Computed values

formula	space group	system	method	remark	result
LiAgGa2S4	I-4, no. 82	-	HSE06	-	calculated band gap 3.19 eV
LaPtI	-	Te atom occupying an I lattice site in a sheet, 1 of 8 replaced	r2SCAN	-	lattice constant a 4.483 Å; height between the outermost atoms 8.057 Å; mean distance from the doped site to its 3 nearest neighbours 3.161 Å; change in area per atom 2.830 %
Ru2CoNi2Al3	R3m, no. 160	(11-20) facet, 6.1 Å thick film	PBEsol	-	net magnetic moment 0.35 μB per atom
ScGaN2	C2/m, no. 12	(010) facet, 7.7 Å thick film	LDA	doubtful: the cell's symmetry or starting geometry may have kept it from a lower structure	ionization potential 4.43 eV
SnHfNb2S8	P2/m, no. 10	-	HSE03	-	density of states within about 0.4 eV of the Fermi level 0.361 states/eV per atom
AlGeTe3	-	neutral missing Ge atom in a sheet, cell size N_atoms = 40	HSE06	doubtful	electron affinity 5.54 eV
SrNi2Ga2	Fddd, no. 70	-	PBEsol	-	volume 18.1 Å³ per atom
Hf2FeIr	P4/mmm, no. 123	-	r2SCAN	-	density of states within about 0.4 eV of the Fermi level 0.566 states/eV per atom; spin polarisation near the Fermi level 15.67 %; largest spin moment on one atom 1.642 μB
Pd11Au4In9	Cmmm	neutral Au interstitial, 48-atom cell	HSE06	-	density of states within about 0.4 eV of the Fermi level 0.273 states/eV per atom
Zn2SeTe	Cm, no. 8	Br atom occupying a Te lattice site (site 2 of 3), 1 of 9 replaced	r2SCAN	doubtful	substitution energy 0.96 eV
In2GaAs2Sb	I-4m2, no. 119	(100) facet, 4.3 Å thick film	r2SCAN	-	mean distance to the nearest neighbour 2.545 Å; distance between the film's outermost nuclei 3.945 Å; shortest distance between two atoms 2.391 Å
Ta4VGe3	I4/mcm	-	PET-OMAD-S (machine-learned potential)	-	lowest optical phonon at the zone centre (negative if imaginary) 77.04 cm⁻¹